Calculations on orthorhombic Ba2BiInSe5 in No. 36 with Boltzmann equation in r2SCAN+rVV10 yield a share of the lattice thermal conductivity that is tunnelling between modes at 300 K by the Boltzmann equation in r2SCAN of 11.07 %, a ratio of the best direction's lattice thermal conductivity to the worst's at 300 K by the Boltzmann equation in r2SCAN of 2.97, a lattice thermal conductivity in its worst direction at 300 K by the Boltzmann equation in r2SCAN of 0.72 W/(m K), a mean width of the phonons, as a share of their frequency, at 300 K by the Boltzmann equation in r2SCAN of 2.22 %, a mean lattice thermal conductivity at 300 K by the Boltzmann equation in r2SCAN of 1.24 W/(m K) and a mean lattice thermal conductivity in r2SCAN with dispersion forces at 300 K in grains of 20 nm of 0.697 W/(m K). Calculations on monoclinic CdSb4O9 in No. 13 with Boltzmann equation in r2SCAN yield a share of the lattice thermal conductivity that is tunnelling between modes at 300 K by the Boltzmann equation in r2SCAN of 14.88 %, a ratio of the lattice thermal conductivity in r2SCAN at 300 K in the best direction to that in the worst of 1.64, a lattice thermal conductivity in r2SCAN at 300 K in the worst direction of 2.26 W/(m K), a mean width of the phonons, as a share of their frequency, in r2SCAN at 300 K of 2.8 % and a mean lattice thermal conductivity at 300 K by the Boltzmann equation in r2SCAN of 2.76 W/(m K).